Formula	Space group	Method	Remark	Net moment [μB per atom]
CaO$_{5}$WZn	P2$_{1}$/c, No. 14	DFT-r2SCAN	-	0.00
HoNi₆Pt₂₄Pb	P4/mmm	DFT-r2SCAN	4f moments left out; the magnetic order is undecided	0.23
BeZn5P4	Pmmn	DFT-r2SCAN	-	0.00
SeTe$_{7}$W$_{4}$	P6$_{3}$mc, No. 186	r²SCAN+rVV10	-	0.00
Cd$_{5}$In$_{9}$Ni$_{21}$Sb$_{7}$	P-6, No. 174	DFT-r2SCAN	the magnetic order is undecided	0.06
IrNi$_{2}$Ta	I4/mmm, No. 139	DFT-r2SCAN	-	0.00
C$_{8}$Sn$_{2}$Ti$_{7}$V$_{2}$	R-3m, No. 166	DFT-r2SCAN	the magnetic order is undecided	0.06
Br$_{8}$Cl$_{4}$SiZr$_{6}$	P-1, No. 2	DFT-r2SCAN	-	0.00
Ag$_{2}$As$_{4}$CaSi$_{6}$Y$_{7}$	R3m, No. 160	DFT-r2SCAN	-	0.00
TiBeP	P63/mmc	DFT-r2SCAN	-	0.00
Al$_{3}$B$_{2}$GaMn$_{2}$	Pmmn, No. 59	DFT-r2SCAN	-	0.00
Be$_{2}$CdO$_{4}$Zn	Pc, No. 7	DFT-r2SCAN	-	0.00
Cs$_{2}$Te$_{4}$TiZn	Fddd, No. 70	DFT-r2SCAN	-	0.00
Ba2Sc12Pd10CuSb12S2	Pmm2	DFT-r2SCAN	-	0.00
Mo$_{2}$N$_{4}$Zr	Pnnm, No. 58	DFT-r2SCAN	-	0.00
O$_{12}$Sc$_{5}$W$_{2}$	C2/m, No. 12	PBE0	the magnetic order is undecided	0.00
Ga$_{3}$Li$_{2}$Ni$_{2}$	C2/m, No. 12	DFT-r2SCAN	-	0.00
FeSb2	Pnnm	DFT-r2SCAN	-	0.14
SrNb2O4	Pmmn	DFT-r2SCAN	-	0.00
BInLa$_{3}$	Pm-3m, No. 221	DFT-r2SCAN	-	0.00
La5Ge3	P63/mcm	r²SCAN+rVV10	the magnetic order is undecided	0.18
NTaZr	P4/mmm, No. 123	DFT-r2SCAN	-	0.00
BiCa$_{2}$O$_{6}$Ta	R3, No. 146	DFT-r2SCAN	-	0.00
Hf$_{9}$In$_{4}$N$_{6}$	P-6m2, No. 187	DFT-r2SCAN	-	0.00